DFT results

Sb$_{2}$Se$_{3}$Te$_{2}$ (space group No. 12) / SCAN+rVV10 (remark: doubtful: the cell and its end members may not have kept one structure) / energy relative to the composition-weighted average of Sb$_{2}$Te$_{5}$ and Sb$_{2}$Se$_{5}$ in their C2/m forms: 5.739 meV/atom